{"compound": "SrF₂ surface with (111) orientation", "system": "reaction Sr* + 2 F* + pyridine(g) → Sr vacancy + SrF2(py)(g) (py = pyridine) at a top Sr atom (originally bonded to 7 F), 1.29 nm² cell", "method": "HSE06-D3(BJ)//r²SCAN+rVV10", "remark": "not checked against measurements", "overall reaction energy per atom removed [eV]": 5.69}